Computed values

With r2SCAN + harmonic transition-state theory, we obtain for a vacant O site near the interface between SiO₂ and relaxed Si₀.₂₅Ge₀.₇₅(001) (5.4 Å into the amorphous SiO2 from interface 1, total charge 0, reaction: Si-Si + H2 → Si-H + H-Si) (remark: one path at one site in one model; may include a change elsewhere in the stack; only H's modes are counted; no tunnelling; not checked against measurements) a kinetic isotope effect on the forward rate, hydrogen over deuterium (at 125 °C) of 1.9, a kinetic isotope effect on the forward rate, hydrogen over deuterium (at 400 °C) of 1.9, a kinetic isotope effect on the reverse rate, hydrogen over deuterium (at 125 °C) of 2.6 and a kinetic isotope effect on the reverse rate, hydrogen over deuterium (at 400 °C) of 1.9.

With optB88-vdW//rev-vdW-DF2, we obtain for ring fragment cyclo[CH(SiI₂)CHCHCHCH] adsorbed on the Si-terminated Mo₅Si₃(110) facet (remark: the same calculation in rev-vdW-DF2 missed its lab check; some starts fell apart, so it may be short-lived) a formation energy (against HI(g), SiH4(g), CH4(g) and H2(g)) of 2.01 eV.

Calculations on cyclo[CH₂CH₂CH₂CH₂CH₂CH] adsorbed on Si/Ti-terminated C54-TiSi₂(131) (axes a < b < c) with rev-vdW-DF2 yield a net Bader charge on the adsorbate of -0.62 e, a work function change on adsorption (one adsorbate per 1.11 nm²) of -0.58 eV and a highest harmonic wavenumber of the adsorbate of 2973 cm-1.

With HSE06 hybrid DFT, we obtain for an O vacancy with added 2 H near the interface of amorphous Al2O3 on ZnO(11-20) (a-Al₂O₃ side of interface 1, d = 0.5 Å) (remark: one site in one model; a lower structure may be missing; the passivant doesn't stay bonded at the defect; includes a wider rearrangement of the stack; not checked against measurements) a binding energy (positive if bound) relative to 2 separate atoms of interstitial H 4.2 Å into the amorphous Al2O3 (Fermi level at the VBM of ZnO) of -4.72 eV.

With r2SCAN with HSE06 band edges, we obtain for a B_Al center in cubic Al₃InAs₄ (space group P-43m) (alloy with an ordered atomic arrangement) an only stable charge of 0.00 e.

Calculations on an O atom (bonded to 1 In and 3 Zn; 3.98 Å from the defect) at interstitial H (charge +1; as a hydroxyl; nearest metals Zn at 2.5 Å, Zn at 2.5 Å, In at 2.7 Å, In at 3.0 Å and In at 3.0 Å) in amorphous In-Zn-O with In:Zn = 1:1 with r2SCAN meta-GGA (remark: such values missed their lab check; a learned potential made the glass) yield a quadrupole coupling C_Q of ¹⁷O of -2.51 MHz and a field-gradient asymmetry η of 0.14.

With r2SCAN on r2SCAN+rVV10 geometries, we obtain for an I atom (bonded to Si, and to Co of the surface) of intact adsorbed SiI4 on bare CoSi2(111), ending in a Si-Co-Si trilayer (coverage 0.91 per nm²) (remark: at best metastable, as a reacted form is lower) a Bader charge of I (ground state) of -0.28 e, a Bader charge of I (with the core hole, counting its charge) of 0.04 e and an adsorbate's gain of Bader electrons with the core hole (which overstates the charge transfer) of 0.73.

With DD-PBE0 on HSE06 geometries, we obtain for Na_Mg-B_Mg in rocksalt MgO (charge +1, spin 1/2, about C1 symmetry, nucleus: O with 6 Mg at 2.10 to 2.17 Å, 2.68 Å from the atom with the most spin) an isotropic ¹⁷O hyperfine coupling a of -19.6 MHz, an axial ¹⁷O hyperfine coupling b (A∥ = a + 2b) of -18.5 MHz, a quadrupole coupling eQVzz/h of ¹⁷O of -2.05 MHz and a net spin on the atom (in its Voronoi cell) of 0.107 electrons.

Calculations on perovskite CaTiO3 with 1 La for Ca and 1 Sc for Ti in 8 formula units (one quasi-random cell, stress-free, space group P1, pseudocubic axes a ≤ b ≤ c) with PBEsol on r2SCAN+rVV10 geometries (remark: not checked against measurements) yield a mean Born effective charge of O along a of -3.03 e, a mean Born effective charge of O along b of -3.02 e and a mean Born effective charge of O along c of -3.00 e.

Calculations on heavily tin-doped GaN (P63mc, 6.25% of the nitrogen replaced, 2.7×10²¹ dopant atoms/cm³) (periodically doped with neutral impurities, r2SCAN cell parameters from before doping, excluding SOC) with LAK on r2SCAN geometries (remark: not checked against measurements) yield a shift of the valence band edge on doping (aligned at the host's cores) of -0.135 eV, a spectral weight kept by the valence band edge of 63 %, a share of the valence band edge on Sn of 0.4 %, a spin splitting of the valence band edge (minority minus majority) of 0.007 eV, a shift of the conduction band edge on doping (aligned at the host's cores) of -0.103 eV and a spectral weight kept by the conduction band edge of 74 %.

With a mean-field microkinetic model on RPBE//rev-vdW-DF2 (worse than guessing on published processes), we obtain for thermal ALD of NiSi on Ni/Si-terminated NiSi(010) (axes b < a < c) from NiCp2, then SiH3Cl (doses: 10 Pa for 2 s then 100 Pa for 10 s, with 5 s purges) (remark: this model missed its lab check; may include a sideways shift of the top layer, which this method favours; growth from the precursor alone may be false; the model has no sink for the precursor's carbon, so any that stays limits growth; some by-products' volatility is assumed; no growth of NiSi; that may be false, as this functional puts deposition too far uphill) a net Ni growth per cycle (100 °C) of 0.00 atoms/nm², a net Si growth per cycle (100 °C) of 0.0051 atoms/nm², a net Ni growth per cycle (200 °C) of 0.0078 atoms/nm², a net Si growth per cycle (200 °C) of 0.016 atoms/nm², a net Ni growth per cycle (300 °C) of 0.012 atoms/nm² and a net Si growth per cycle (300 °C) of 0.024 atoms/nm².

With PBEsol on HSE06 geometries, we obtain for Liᵢ-Al_Si in quartz (SiO₂) (space group P3₂21) (charge -1, spin 1/2, about C1 symmetry, nucleus: Si with 4 O at 1.63 to 1.70 Å and 1 Li at 2.62 Å, 2.65 Å from the atom with the most spin) (remark: this charge is never the stable one; the isotropic part lacks core polarization) an isotropic ²⁹Si hyperfine coupling a of -118 MHz and an axial ²⁹Si hyperfine coupling b (A∥ = a + 2b) of -12.2 MHz.

Calculations on NH₃ adsorbed on the Mo(321) surface precovered with 3.0 × 10^14 (CH₃)₃CN/cm² (lateral cell area: 1.67 nm²) with optB88-vdW//rev-vdW-DF2 (remark: the same calculation in rev-vdW-DF2 missed its lab check on clean surfaces; the layer rearranges into a lower form than its reference; the search may have missed a lower arrangement of the layer; the clean surface's cell may differ in width) yield a change in adsorption energy from the clean surface (positive if weaker) of 0.16 eV.

With r2SCAN meta-GGA, we obtain for an In atom (bonded to 5 O; to 6 O without the defect; 2.71 Å from the defect) at an O vacancy holding two H (charge +2; as one H on metal and a hydroxyl; the missing O was bonded to 2 In and 2 Ga; nearest metals Ga at 1.8 Å, Ga at 1.9 Å, In at 2.7 Å, In at 3.2 Å and Ga at 3.5 Å) in amorphous In-Ga-O with In:Ga = 2:1 (remark: not checked against measurements; a learned potential made the glass; includes a lasting rearrangement of the glass; without the cell's charged background, about 0.2 eV higher per unit of positive charge; with the core hole its sign may differ) an initial-state In 1s binding-energy shift (relative to its element's mean in the defect-free film) of 0.26 eV and an initial-state In 1s binding-energy shift (relative to the same atom without the defect) of 0.01 eV.

With r2SCAN+rVV10, we obtain for a bilayer of H-MoSTe (Te-Mo-S from the bottom) on H-MoSTe (S-Mo-Te from the bottom) in AbA BcB stacking (sites lettered from the bottom, anions in capitals) (remark: not checked against measurements) an electron transfer from the lower layer to the upper of 0.44 ×10¹² cm⁻².

With r2SCAN+rVV10//rev-vdW-DF2, we obtain for Ru(CH₂CHCHCH₂)(CO)₃ adsorbed on the Ru(0001) surface precovered with 7.5 × 10^14 NH/cm² (lateral cell area: 1.59 nm²) (remark: the same calculation in rev-vdW-DF2 missed its lab check on clean surfaces; a ligand is bound by another atom than usual; the layer has a lower arrangement that the search missed) an adsorption energy (negative if bound) of -3.38 eV.